Computed values

CaScSe2 (P4/mmm) by PBEsol (remark: without LO-TO splitting) => maximum zone-center phonon frequency (no LO-TO splitting) 266 cm^-1
RhCu2In (I-4m2) by PBEsol (remark: without LO-TO splitting) => maximum zone-center phonon frequency (no LO-TO splitting) 226 cm^-1
BaPb3O4 (I4mm), same cell size and shape as SrPb3O4 by HSE06 (remark: without LO-TO splitting) => maximum zone-center phonon frequency (no LO-TO splitting) 486 cm^-1
ZnIn4N4S (R3m), +2% biaxial strain in the (0001) plane by BEEF-vdW (remark: without LO-TO splitting) => maximum zone-center phonon frequency (no LO-TO splitting) 544 cm^-1